Relaxed structures from a DFT study of Fe on Si's site in SiC (P63mc); 4H polytype, hexagonal (h) Si site

They can include metastable forms, forms that only their symmetry keeps from distorting, and reference structures, such as a clean host or a free molecule. Many lattices were held, and may come from another functional.

A supercell with the defect (36 C, 1 Fe and 35 Si atoms, charge +2, net moment 2 μB), relaxed in r2SCAN:
72
Lattice="9.228 0 0 4.614 7.9917 0 0 0 10.0714" pbc="T T T"
C 1.545 2.669 1.881
C 4.613 2.67 1.883
C 7.681 2.669 1.881
C 3.08 5.326 1.883
C 6.146 5.325 1.883
C 9.227 5.333 1.883
C 4.613 7.983 1.881
C 7.693 7.99 1.883
C 10.761 7.99 1.883
Si 3.097 1.745 2.542
Si 6.13 1.745 2.541
Fe 9.227 1.776 2.506
Si 4.613 4.44 2.532
Si 7.705 4.475 2.542
Si 10.748 4.474 2.541
Si 6.188 7.102 2.541
Si 9.227 7.104 2.522
Si 12.265 7.101 2.542
C 3.083 1.772 4.415
C 6.144 1.772 4.414
C 9.227 1.776 4.386
C 4.613 4.44 4.417
C 7.688 4.449 4.415
C 10.765 4.448 4.414
C 6.158 7.1 4.414
C 9.227 7.104 4.41
C 12.296 7.099 4.415
Si 1.575 2.685 5.025
Si 4.614 2.67 5.046
Si 7.652 2.686 5.025
Si 3.08 5.325 5.046
Si 6.146 5.326 5.046
Si 9.227 5.337 5.048
Si 4.613 7.949 5.025
Si 7.696 7.988 5.048
Si 10.758 7.988 5.048
C 9.227 0.008 6.908
C 4.613 2.663 6.929
C 7.695 2.661 6.908
C 10.759 2.661 6.908
C 6.152 5.329 6.929
C 9.227 5.331 6.924
C 12.302 5.329 6.929
C 7.692 7.99 6.924
C 10.762 7.99 6.924
Si 1.543 0.884 7.535
Si 7.683 0.885 7.535
Si 3.077 3.553 7.546
Si 6.15 3.554 7.546
Si 9.227 3.559 7.535
Si 4.613 6.214 7.546
Si 4.613 0.886 7.555
Si 7.691 6.217 7.555
Si 10.763 6.217 7.555
C 1.54 0.886 9.433
C 4.613 0.887 9.448
C 7.685 0.887 9.433
C 9.228 3.556 9.433
C 7.69 6.217 9.448
C 10.764 6.217 9.448
C 3.073 3.551 9.453
C 6.153 3.551 9.453
C 4.613 6.218 9.453
Si 9.226 0.017 10.022
Si 7.704 2.657 10.022
Si 10.751 2.655 10.022
Si 4.614 2.656 10.065
Si 6.158 5.333 10.065
Si 9.227 5.334 10.061
Si 12.296 5.332 10.065
Si 7.694 7.989 10.061
Si 10.76 7.989 10.061

A supercell with the defect (128 C, 1 Fe and 127 Si atoms, charge +2, net moment 2 μB), relaxed in r2SCAN:
256
Lattice="12.304 0 0 6.152 10.6556 0 0 0 20.1428" pbc="T T T"
Si 6.151 5.327 -0.001
C 1.551 2.67 1.884
C 4.612 2.667 1.885
C 7.693 2.667 1.885
C 10.757 2.66 1.883
C 3.077 5.324 1.885
C 6.153 5.328 1.889
C 9.229 5.323 1.887
C 12.302 5.333 1.885
C 4.618 7.993 1.885
C 7.686 7.995 1.887
C 10.765 7.991 1.886
C 13.84 7.991 1.886
C 15.37 10.65 1.884
C 9.233 10.651 1.885
C 12.302 10.654 1.886
C 18.45 10.652 1.883
Si 3.102 1.746 2.542
Si 9.204 1.744 2.541
Si 6.153 1.764 2.528
Fe 12.308 1.78 2.51
Si 4.617 4.442 2.527
Si 7.69 4.443 2.526
Si 10.775 4.474 2.538
Si 13.83 4.477 2.541
Si 6.154 7.103 2.526
Si 9.234 7.107 2.524
Si 12.303 7.115 2.523
Si 15.371 7.11 2.528
Si 7.724 9.759 2.537
Si 10.775 9.76 2.523
Si 13.831 9.761 2.523
Si 16.879 9.763 2.54
C 3.086 1.774 4.417
C 6.154 1.775 4.413
C 9.221 1.773 4.416
C 12.306 1.778 4.392
C 4.616 4.441 4.415
C 7.692 4.441 4.414
C 10.766 4.449 4.414
C 13.845 4.45 4.416
C 6.154 7.105 4.414
C 9.231 7.106 4.412
C 12.305 7.106 4.413
C 15.38 7.106 4.413
C 7.698 9.763 4.414
C 10.768 9.768 4.413
C 13.842 9.768 4.413
C 16.912 9.764 4.415
Si 1.578 2.687 5.035
Si 4.625 2.669 5.048
Si 7.68 2.669 5.047
Si 10.728 2.687 5.033
Si 3.086 5.335 5.048
Si 6.153 5.329 5.045
Si 9.22 5.336 5.046
Si 4.614 7.981 5.047
Si 7.692 7.981 5.046
Si 10.767 7.992 5.045
Si 13.841 7.993 5.046
Si 6.153 10.612 5.033
Si 12.304 10.654 5.046
Si 12.304 5.339 5.052
Si 9.237 10.65 5.053
Si 15.371 10.651 5.053
C 6.152 -0.001 6.926
C 9.226 -0.001 6.927
C 12.304 0.008 6.911
C 4.615 2.663 6.925
C 7.689 2.663 6.925
C 10.773 2.66 6.911
C 13.836 2.661 6.912
C 3.076 5.329 6.925
C 6.152 5.328 6.925
C 9.228 5.329 6.924
C 12.304 5.33 6.926
C 4.613 7.991 6.924
C 7.691 7.991 6.924
C 10.766 7.992 6.925
C 13.841 7.992 6.926
C 9.229 10.654 6.926
Si 1.541 0.885 7.556
Si 4.616 0.887 7.563
Si 7.686 0.887 7.563
Si 10.761 0.885 7.556
Si 3.081 3.555 7.557
Si 6.151 3.553 7.563
Si 9.221 3.555 7.557
Si 12.303 3.556 7.557
Si 4.615 6.214 7.563
Si 7.688 6.214 7.563
Si 10.764 6.218 7.563
Si 13.842 6.218 7.563
Si 6.152 8.872 7.556
Si 9.229 8.877 7.563
Si 12.303 8.879 7.562
Si 15.377 8.877 7.563
C 1.535 0.887 9.443
C 4.612 0.886 9.449
C 7.688 0.886 9.449
C 10.765 0.887 9.443
C 3.072 3.549 9.445
C 9.228 3.549 9.444
C 12.302 3.549 9.443
C 6.15 3.55 9.45
C 4.612 6.214 9.449
C 7.688 6.214 9.449
C 10.764 6.214 9.449
C 13.84 6.214 9.449
C 6.15 8.881 9.444
C 9.226 8.878 9.449
C 12.302 8.878 9.45
C 15.378 8.878 9.449
Si -0.001 0 10.072
Si 1.536 2.663 10.072
Si 4.613 2.662 10.074
Si 7.689 2.662 10.074
Si 10.766 2.663 10.072
Si 6.151 5.327 10.077
Si 9.228 5.328 10.074
Si 12.303 5.328 10.074
Si 15.378 5.328 10.074
Si 7.69 7.991 10.074
Si 10.765 7.991 10.076
Si 13.84 7.991 10.076
Si 16.916 7.991 10.074
Si 9.228 10.654 10.074
Si 12.303 10.654 10.076
Si 15.378 10.654 10.074
C 0 0 11.957
C 3.075 0 11.958
C 6.152 0 11.96
C 9.228 0 11.958
C 1.538 2.664 11.957
C 4.614 2.664 11.959
C 7.69 2.664 11.959
C 10.766 2.664 11.957
C 3.076 5.327 11.959
C 6.152 5.328 11.961
C 9.228 5.327 11.959
C 12.304 5.327 11.958
C 4.615 7.992 11.959
C 7.689 7.992 11.959
C 10.765 7.991 11.96
C 13.842 7.991 11.96
Si 3.077 1.777 12.587
Si 6.153 1.777 12.589
Si 9.229 1.777 12.587
Si 12.305 1.777 12.586
Si 4.615 4.441 12.589
Si 7.691 4.441 12.589
Si 10.767 4.441 12.587
Si 13.843 4.441 12.587
Si 6.153 7.104 12.589
Si 9.229 7.104 12.589
Si 12.305 7.105 12.588
Si 15.381 7.104 12.589
Si 7.691 9.768 12.587
Si 10.767 9.768 12.588
Si 13.843 9.768 12.588
Si 16.919 9.768 12.587
C 3.079 1.778 14.482
C 6.154 1.778 14.484
C 9.23 1.778 14.482
C 12.306 1.778 14.481
C 4.616 4.442 14.485
C 7.692 4.442 14.485
C 10.768 4.442 14.482
C 13.844 4.442 14.482
C 6.154 7.106 14.485
C 9.23 7.105 14.484
C 12.306 7.106 14.483
C 15.383 7.106 14.484
C 7.692 9.769 14.482
C 10.768 9.769 14.483
C 13.844 9.769 14.482
C 16.92 9.769 14.482
Si 0.001 0.001 15.096
Si 3.078 0 15.099
Si 6.153 0.001 15.102
Si 9.228 0 15.099
Si 1.54 2.665 15.096
Si 4.615 2.665 15.102
Si 7.692 2.665 15.102
Si 10.767 2.665 15.096
Si 3.078 5.329 15.102
Si 6.153 5.329 15.104
Si 9.229 5.328 15.102
Si 12.305 5.33 15.099
Si 4.616 7.993 15.102
Si 7.691 7.993 15.102
Si 10.767 7.993 15.102
Si 13.843 7.993 15.102
C 0.001 0.001 16.992
C 3.078 -0.001 16.992
C 6.152 0 16.994
C 9.226 -0.001 16.992
C 1.539 2.664 16.992
C 4.615 2.664 16.997
C 7.691 2.664 16.998
C 10.767 2.664 16.992
C 3.077 5.329 16.997
C 6.153 5.328 16.997
C 9.229 5.328 16.997
C 12.304 5.33 16.992
C 4.615 7.993 16.998
C 7.69 7.992 16.997
C 10.767 7.992 16.994
C 13.842 7.992 16.994
Si 1.542 0.885 17.604
Si 4.615 0.886 17.618
Si 7.688 0.886 17.618
Si 10.761 0.885 17.603
Si 3.076 3.552 17.612
Si 6.152 3.553 17.62
Si 9.229 3.552 17.613
Si 12.304 3.556 17.604
Si 4.615 6.215 17.62
Si 7.689 6.215 17.621
Si 10.766 6.217 17.618
Si 13.841 6.217 17.618
Si 6.152 8.88 17.613
Si 9.229 8.878 17.618
Si 12.303 8.879 17.619
Si 15.378 8.878 17.618
C 1.54 0.884 19.511
C 4.612 0.886 19.518
C 7.687 0.886 19.518
C 10.759 0.883 19.509
C 3.074 3.55 19.524
C 6.15 3.551 19.521
C 9.228 3.55 19.527
C 12.302 3.554 19.511
C 4.613 6.214 19.522
C 7.688 6.214 19.523
C 10.764 6.214 19.518
C 13.84 6.214 19.518
C 6.151 8.88 19.527
C 9.226 8.878 19.518
C 12.302 8.878 19.518
C 15.377 8.878 19.518
Si 12.301 0.014 20.095
Si 4.616 2.659 20.135
Si 7.687 2.658 20.136
Si 10.776 2.654 20.095
Si 13.831 2.657 20.095
Si 9.23 5.331 20.139
Si 12.303 5.335 20.132
Si 15.377 5.332 20.136
Si 7.694 7.991 20.139
Si 10.767 7.992 20.137
Si 13.839 7.992 20.137
Si 16.912 7.992 20.136
Si 15.371 10.65 20.132
Si 9.234 10.65 20.132
Si 12.303 10.652 20.137

A supercell with the defect (36 C, 1 Fe and 35 Si atoms, charge +2, net moment 2 μB), relaxed in HSE06 with r2SCAN's correction to the forces for the k-mesh:
72
Lattice="9.2062 0 0 4.6031 7.9728 0 0 0 10.0483" pbc="T T T"
C 1.561 2.672 1.87
C 4.603 2.664 1.879
C 7.641 2.676 1.87
C 3.075 5.311 1.879
C 6.133 5.311 1.88
C 9.206 5.319 1.88
C 4.605 7.932 1.867
C 7.676 7.969 1.88
C 10.735 7.969 1.88
Si 3.097 1.74 2.54
Si 6.116 1.74 2.54
Fe 9.209 1.772 2.5
Si 4.606 4.431 2.529
Si 7.688 4.469 2.538
Si 10.726 4.468 2.539
Si 6.18 7.082 2.537
Si 9.209 7.088 2.518
Si 12.236 7.083 2.54
C 3.083 1.773 4.408
C 6.136 1.773 4.407
C 9.212 1.779 4.405
C 4.609 4.435 4.409
C 7.677 4.445 4.407
C 10.747 4.444 4.406
C 6.151 7.089 4.406
C 9.212 7.093 4.401
C 12.273 7.088 4.407
Si 1.576 2.683 5.018
Si 4.606 2.666 5.037
Si 7.635 2.684 5.018
Si 3.075 5.316 5.037
Si 6.136 5.317 5.037
Si 9.209 5.327 5.039
Si 4.605 7.931 5.017
Si 7.682 7.972 5.039
Si 10.735 7.972 5.039
C 9.207 0.007 6.896
C 4.603 2.657 6.915
C 7.678 2.655 6.896
C 10.736 2.655 6.896
C 3.068 5.316 6.915
C 6.139 5.316 6.915
C 9.207 5.319 6.91
C 7.675 7.971 6.91
C 10.738 7.971 6.911
Si 1.538 0.88 7.519
Si 4.601 0.882 7.54
Si 7.663 0.88 7.519
Si 3.069 3.542 7.531
Si 6.133 3.543 7.531
Si 9.204 3.549 7.519
Si 4.6 6.196 7.53
Si 7.671 6.2 7.54
Si 10.737 6.2 7.54
C 1.532 0.878 9.412
C 4.597 0.88 9.428
C 7.662 0.879 9.413
C 3.062 3.538 9.432
C 6.131 3.538 9.432
C 9.2 3.542 9.413
C 4.597 6.196 9.431
C 7.666 6.196 9.428
C 10.734 6.196 9.428
Si 9.202 0.012 9.994
Si 4.6 2.648 10.041
Si 7.681 2.649 9.996
Si 10.725 2.648 9.995
Si 6.141 5.317 10.042
Si 9.203 5.319 10.039
Si 12.265 5.316 10.041
Si 7.673 7.968 10.039
Si 10.732 7.968 10.039

A supercell with the defect (36 C, 1 Fe and 35 Si atoms, charge +2, net moment 2 μB), relaxed in PBEsol with r2SCAN's correction to the forces for the k-mesh:
72
Lattice="9.2371 0 0 4.6185 7.9995 0 0 0 10.0796" pbc="T T T"
C 9.235 0.017 1.895
C 4.618 2.67 1.887
C 7.714 2.657 1.895
C 10.762 2.658 1.894
C 3.083 5.329 1.887
C 6.151 5.329 1.886
C 9.237 5.338 1.884
C 7.701 7.997 1.885
C 10.773 7.997 1.884
Si 3.1 1.75 2.542
Si 6.142 1.75 2.542
Fe 9.239 1.778 2.509
Si 4.619 4.444 2.534
Si 7.717 4.478 2.545
Si 10.762 4.475 2.542
Si 6.196 7.112 2.544
Si 9.24 7.112 2.525
Si 12.283 7.109 2.543
C 3.093 1.78 4.42
C 6.159 1.78 4.419
C 9.243 1.785 4.363
C 4.625 4.45 4.422
C 7.704 4.46 4.421
C 10.782 4.458 4.419
C 6.171 7.114 4.42
C 9.244 7.117 4.414
C 12.315 7.112 4.42
Si 1.577 2.69 5.029
Si 7.667 2.692 5.029
Si 4.621 7.964 5.029
Si 3.089 0 5.054
Si 6.155 0 5.053
Si 4.622 2.677 5.052
Si 3.087 5.333 5.052
Si 6.155 5.335 5.053
Si 9.24 5.346 5.054
C 9.237 0.008 6.913
C 4.619 2.665 6.937
C 7.706 2.662 6.914
C 10.77 2.662 6.914
C 3.079 5.333 6.937
C 6.159 5.333 6.938
C 9.238 5.336 6.933
C 7.701 7.997 6.932
C 10.775 7.998 6.931
Si 1.543 0.883 7.544
Si 7.69 0.884 7.543
Si 9.236 3.56 7.544
Si 4.617 0.884 7.563
Si 3.077 3.552 7.555
Si 6.156 3.553 7.555
Si 4.616 6.22 7.555
Si 7.698 6.22 7.564
Si 10.773 6.221 7.563
C 1.536 0.88 9.443
C 7.686 0.881 9.443
C 9.231 3.555 9.443
C 4.611 0.882 9.457
C 3.069 3.547 9.465
C 6.154 3.547 9.465
C 4.611 6.219 9.464
C 7.691 6.217 9.457
C 10.769 6.217 9.456
Si 9.232 0.015 10.038
Si 7.71 2.655 10.037
Si 10.757 2.654 10.039
Si 4.615 2.655 10.075
Si 6.16 5.335 10.074
Si 9.233 5.336 10.07
Si 12.304 5.334 10.075
Si 7.698 7.994 10.071
Si 10.768 7.994 10.07
